{"formula": "Sc4SbTeSe2", "sg": "P2/m", "xc": "r2SCAN meta-GGA", "reflection dip wavelength λ_dip [nm]": 520, "reflectivity at the dip [%]": 28}
{"formula": "TlInAt2", "sg": "R-3m", "xc": "r2SCAN meta-GGA", "r2SCAN band gap without spin-orbit coupling [eV]": 1.29}